First-principles data

Q: What does r²SCAN+rVV10 give for one H2 molecule in amorphous SiO2 (at one cell's bottleneck, in a ring of 9 Si and 9 O atoms, centred 2.25 Å from the nearest atom of the undisturbed glass, closest contact H to O 2.18 Å, at the transition state) (remark: a learned potential made the glass)?
A: The highest harmonic frequency of the guest (host atoms fixed) is 4460 cm-1, the ω_harm of the guest (2nd highest mode, fixed host) is 740 cm-1, the 3rd largest harmonic wavenumber of the guest species with the host immobilized is 490 cm-1, the harmonic wavenumber ν̃ of the 4th highest guest mode in a rigid glass matrix is 370 cm-1 and the harmonic wavenumber ν̃ of the 5th highest guest mode in a rigid glass matrix is 190 cm-1.